Simulation summary

- germanium (100) surface in the 2×1 reconstruction with one hydrogen atom at each end of every dimer, etch step (*Ge)2(*GeH)GeH + HBr(g) → (*Ge)2(*GeH)GeBr + H2(g) (HBr replacing H), computational cell spanning 1.28 nm² in the surface plane: HSE06-D3(BJ)//r2SCAN+rVV10 (remark: not checked against measurements) initial-state adsorption energy Ead (negative for binding) -0.29 eV, energy of reaction for infinitely separated reactants and products -0.90 eV, ΔE_rxn from isolated reactants to adsorbed products (before desorption) -0.98 eV, desorption energy of the gas-phase product 0.08 eV
- silicon (100)-(2×1) with a single chlorine on each dimer atom, etch step (*Si)2(*SiCl)Si• + CH3Cl(g) → (*Si)2(*SiCl)SiCl + CH3(g) (the dangling bond taking Cl from CH3Cl), simulation cell with a 1.18 nm² cross-section parallel to the surface: RPBE//r2SCAN+rVV10 (remark: not checked against measurements) binding energy of the reactant on the surface before reaction (negative if bound) 0.09 eV, reaction energy at infinite separation of both reactants and products -0.13 eV, energy of reaction from the isolated reactants to the adsorbed products, without desorption -0.08 eV, product desorption energy -0.05 eV
- H-precovered Si0.5Ge0.5(001)-(2×1), reaction site excepted, reaction Si2H6(g) → SiH3* + SiH3* (dissociative adsorption) at the two atoms of one dimer (bare Si and bare Si), cell cross-section 2.46 nm² parallel to the surface: RPBE//r2SCAN+rVV10 (remark: not checked against measurements; one random arrangement of the alloy) pre-reaction adsorption energy, negative when bound 0.31 eV, overall reaction energy, from the separated reactants to the product -1.83 eV
- SiO2(101) surface (α-cristobalite) bearing 4.9 OH/nm² as single silanols, reaction Mg-O-H* + Hf(NMe2)4 → Mg-O-Hf(NMe2)3* + HNMe2 (next cycle's ligand exchange; following O-H* + MgCp2 → O-Mg(C5H5)* + CpH and then O-Mg(C5H5)* + H2O → O-Mg(OH)* + CpH; the grafted Mg is bonded to two O and one OH of the surface), cell cross-section 1.63 nm² parallel to the surface: rev-vdW-DF2//r2SCAN+rVV10 (remark: not checked against measurements; other bonds change too; the reference surface relaxed to a lower form) pre-reaction adsorption energy, negative when bound -1.54 eV
- hydroxylated HfO2 (monoclinic) (-111), 2.3 terminal + 2.3 bridging OH/nm^2, reaction (O)2Hf(NMe2)2* + H2O → (O)2Hf(NMe2)(OH)* + HNMe2 (co-reactant's ligand exchange; following O-H* + Hf(NMe2)4 → O-Hf(NMe2)3* + HNMe2 and then O-H* + O-Hf(NMe2)3* → (O)2Hf(NMe2)2* + HNMe2; the grafted Hf is bonded to four O of the surface), cell cross-section 1.31 nm² parallel to the surface: RPBE//r2SCAN+rVV10 (remark: not checked against measurements) pre-reaction adsorption energy, negative when bound -0.61 eV, E_rxn (separated products vs. separated reactants) -0.75 eV, energy of reaction from isolated reactants to adsorbed products, before any product desorbs -1.11 eV, desorption energy of the gaseous product 0.36 eV
- 4H-SiC(0001) that is otherwise covered with H, reaction B(CH3)3(g) → B(CH3)2* + CH3* (dissociative adsorption) at two neighbouring top atoms (bare Si and bare Si), cell cross-section 0.98 nm² parallel to the surface: HSE06-D3(BJ)//r2SCAN+rVV10 (remark: not checked against measurements; its electronic state is in doubt) pre-reaction adsorption energy, negative when bound -1.05 eV, overall reaction energy, from the separated reactants to the product -2.91 eV